Calculated properties

tetragonal P42/nmc Hf₀.₅Zr₀.₅O₂ with Sc and P substituting 9.38% and 9.38% of the cations, respectively, cell and ions relaxed to zero stress, single Hf₁₃Zr₁₃Sc₃P₃O₆₄ SQS cell by HSE06 on r2SCAN+rVV10 geometries (remark: not checked against measurements; the tetragonal cell is distorted, and is tetragonal only on average) → offset of the highest occupied level from that of the polar Pca2_1 phase, aligned at the anions -0.30 eV, conduction-band-minimum shift from the polar Pca21 phase's value, anion-aligned -0.06 eV
Si,Ti co-doped antipolar orthorhombic Pbca ZrO₂ with 3.12% Si and 3.12% Ti on the cation sites, cell and ions relaxed to zero stress, single Zr₃₀SiTiO₆₄ SQS cell by HSE06 on r2SCAN+rVV10 geometries (remark: not checked against measurements; the polar phase is strongly distorted) → offset of the highest occupied level from that of the polar Pca2_1 phase, aligned at the anions 0.07 eV, conduction-band-minimum shift from the polar Pca21 phase's value, anion-aligned -0.19 eV